Simulation summary

Q: What does HSE give for tetragonal Na₃PO₄ (trisodium phosphate) (I4̄2m, tetragonal)?
A: The theoretical band gap is 5.5 eV.

Q: What does AM05 give for trigonal TiSiC₂ (P3m1, trigonal) (cell parameters taken from HfSiC₂)?
A: The theoretical band gap is 1.1 eV.

Task: estimate the PBE0 result for zincblende silicon carbide (+1.5% (001) biaxial strain, out-of-plane dimension fixed).
Answer: theoretical band gap 2.8 eV
In the lab, unstrained SiC (3C, F-43m) shows a band gap of 2.2 eV (298 K).

Task: estimate the LAK result for trigonal GaScN₂ (P3m1, trigonal).
Answer: theoretical band gap 2.7 eV

Q: What does GGA-PBEsol give for orthorhombic PdTiSi₂ (Pmc2₁, orthorhombic) (uniaxial strain ε = -3.6% along [001])?
A: The theoretical band gap is 0.0 eV.

Q: What does GGA-PBEsol give for MnPdTe2 (P-3m1) (-0.5% uniaxial strain along [0001])?
A: The theoretical band gap is 0.0 eV.

Task: estimate the r²SCAN result for SnMgO2 (P4/nmm).
Answer: theoretical band gap 2.2 eV

Q: What does optB88-vdW give for orthorhombic GaCu₃Ni₃Ta (Pmmm, orthorhombic)?
A: The theoretical band gap is 0.0 eV.